Computed values

formula, symmetry, case, theory, remark, ΔHf [eV atom⁻¹]
SnGeSe4, -, freestanding sheet, PBE+D3, doubtful: it includes the strain energy of another functional's geometry, -0.15
HfTi3S8, No. 121, -, AM05, doubtful: it includes the strain energy of another functional's geometry, -1.13